DFT results

According to PBE, W2AlN3 (C2/m) (on the lattice of W2VN3) has a density of states within about 0.4 eV of the Fermi level of 0.247 states/eV per atom. According to MACE-MPA-0 (machine-learned potential), CdLiPO$_{4}$ (I$\bar{4}$) ((110) in-plane biaxial strain of -0.8%) has an energy relative to the unstrained cell of 0.441 meV/atom and a mean in-plane stress, positive in tension of -0.643 GPa. According to PBE+U, VCrK$_{2}$F$_{10}$ (Pmc2$_{1}$) has a net magnetic moment of 0.21 μB/atom. According to PBE, Zr$_{2}$Mo$_{3}$C$_{3}$Sn$_{2}$ (P3m1) (at 12 GPa) has a density of states within about 0.2 eV of the Fermi level of 0.622 states/eV per atom. According to HSE06, WSe$_{3}$ (P4/ncc) ((001) in-plane biaxial strain of -3%) has a calculated band gap of 0.64 eV. According to SevenNet-l3i5 (machine-learned potential), PdRb$_{2}$F$_{6}$ (Fm$\bar{3}$m) ((001) in-plane biaxial strain of -1%) has an energy relative to the unstrained cell of 0.298 meV/atom and a mean in-plane stress, positive in tension of -0.259 GPa. At the PBE+U level, CuLuEuS$_{3}$ (Cmcm) shows a formation energy of -1.93 eV/atom. At the r²SCAN level, GaAuO$_{2}$ (P3m1) shows a mean Fermi velocity of 1.340 10⁵ m/s. At the AM05 level, Sm-type Li (ε_[0001] = -1%, uniaxial) shows a density of states within about 0.2 eV of the Fermi level of 0.494 states/eV per atom and a mean Fermi velocity of 7.656 10⁵ m/s. At the PET-MAD-S 1.6 (machine-learned potential) level, HgCd$_{2}$Mg$_{2}$Se$_{5}$ (P3m1) shows a formation energy of -0.94 eV/atom. At the PBEsol+D3(BJ) level, ordered Mg$_{0.2}$Zn$_{0.8}$O (R3m) (remark: doubtful: it includes the strain energy of another functional's geometry) shows a formation energy of -1.73 eV/atom. At the PBE level, nickeline (NiAs) (P6$_{3}$/mmc) shows a density of 7.621 g/cm³, a mean distance to the nearest neighbour of 2.456 Å, a lattice constant a of 3.649 Å, a lattice constant c of 5.051 Å and a mean distance from the Ni site to its 8 nearest neighbours of 2.473 Å. In the lab, it shows a density of 7.776 g/cm³ (niccolite, X-ray density) and a = 3.602, c = 5.009 Å (nickeline). According to HSE06@PBE, monoclinic WO$_{3}$ (P2$_{1}$/c) has a calculated smallest direct gap of 2.963 eV. In the lab, WO3 (P21/c) shows a smallest direct gap of 3.5 eV (direct optical gap, photoelectrochemical). According to r²SCAN0+D4, Li2N2S3O3 (C2) (+1% uniaxial strain along [100]) has a calculated band gap of 2.15 eV. According to LDA+U, MnBaO$_{3}$ (P6$_{3}$cm) has a net magnetic moment of 0.60 μB/atom. According to PBE, layered perovskite Sr2RuO4 (I4/mmm) (+2% uniaxial strain along [100], other dimensions held) has a mean distance to the nearest neighbour of 2.140 Å, a shortest distance from Sr to its first shell of neighbours of 2.465 Å and a longest distance from Sr to its first shell of neighbours of 2.779 Å. At the LDA level, TiZrPb$_{2}$O$_{6}$ (Amm2) (ε_[100] = +1%, uniaxial) shows a longest distance from Zr to its first shell of neighbours of 2.257 Å and a mean transverse strain of -0.331 %. At the AM05 level, Co$_{2}$KAs$_{2}$ (I4/mmm) shows a density of states within about 0.2 eV of the Fermi level of 0.507 states/eV per atom. According to LDA, Li2VNbO6 (R-3) has a density of 4.420 g/cm³, a mean distance to the nearest neighbour of 1.884 Å, a lattice constant a of 4.968 Å, a lattice constant c of 13.38 Å and a mean distance from the V site to its 6 nearest neighbours of 1.855 Å. According to PBE, TiCa$_{2}$GeN$_{4}$ (I$\bar{4}$) has a mean electron effective mass of 0.91 m_e. According to rev-vdW-DF2, GeBi2Sb2S7 (P3m1) has a volume of 24.3 Å³/atom. At the AM05 level, TiLaO$_{2}$S (P4/mmm) shows a density of states within about 0.2 eV of the Fermi level of 0.375 states/eV per atom. According to LDA, AlB2N3 (P-3m1) has a volume of 10.1 Å³/atom. According to PBEsol, VHfO$_{4}$ (Cmmm) (ε_[100] = -0.8%, uniaxial) has a net magnetic moment of 0.17 μB/atom.